[HSE06@PBE] monoclinic BeCd4Se2Te3 (space group No. 8), [001] axis strained uniaxially by -1%: calculated electronic band gap = 1.36 eV
[DFT (LDA)] SnGe3Si2N8 (space group Pm): calculated direct gap E_g,dir = 2.397 eV
[MACE-MPA-0 (machine-learned potential)] hexagonal CLi2Se3 (space group No. 193) (remark: doubtful: it relaxed to a cell whose proportions differ from the given one's by over 8%): E_f = -0.35 eV/atom
[r2SCAN+D3(BJ)] orthorhombic ordered Sc0.5In0.5N (space group No. 31), +2.4% [001] uniaxial strain, lateral dimensions fixed: directionally averaged hole effective mass (harmonic mean) = 1.037 m_0, strain energy per atom = 4.821 meV/atom, uniaxial stress (tension positive) = 4.316 GPa
[TPSS] CoPd3B2 (space group Fmm2): electronic DOS in a window of about ±0.2 eV centered on the Fermi energy = 0.698 states/eV per atom, largest on-site spin moment = 0.005 Bohr magnetons
[r2SCAN+D3(BJ)] monoclinic ordered MoS0.5SeTe0.5 (space group No. 8): V/N = 20.9 Å³ per atom
[DFT (PBEsol)] Au3Ag4In5 (space group Cm), -0.75% biaxial strain in the (010) plane: electronic DOS in a window of about ±0.4 eV centered on the Fermi energy = 0.280 states/eV per atom, mean biaxial stress (tension positive) = -1.036 GPa
[DFT (PBEsol)] rhombohedral BaO6Sc2Sn (space group No. 155): calculated direct gap E_g,dir = 1.303 eV
[DFT (r2SCAN)] trigonal ordered AlAs0.5Sb0.5 (space group No. 156): V/N = 26.1 Å³ per atom
[PET-MAD-S 1.6 (machine-learned potential)] tetragonal ordered Hf0.25Zr0.75O2 (space group No. 121): V/N = 11.3 Å³ per atom
[vdW-DF-C09] orthorhombic MgPd3 (space group No. 65), [001] axis strained uniaxially by -1.2% (remark: doubtful: the average over energy may be far from the value at the Fermi level itself, and can even change the other way): electronic DOS in a window of about ±0.2 eV centered on the Fermi energy = 0.672 states/eV per atom, Fermi velocity averaged over the Fermi surface = 4.231 10⁵ m/s
[MACE-MPA-0 (machine-learned potential)] monoclinic ordered Mg0.5Zn0.5O (space group No. 8), Cm chemical order, 50% hetero-pairs: E_f = -2.17 eV/atom